Calculated properties

Compound; Space group; Case; Functional; Remark; Result
CB4Cl6O; R3m; +3% shear strain between [0001] and [11-20]; PET-OMAD-S+D3(BJ) (machine-learned potential); -; "energy difference ΔE with respect to the unstrained lattice 0.099 meV/atom; shear stress 0.068 GPa"
SnGe; #38; -1.5% axial strain in the [100] direction; r2SCAN meta-GGA; doubtful; energy difference ΔE with respect to the unstrained lattice 1.068 meV/atom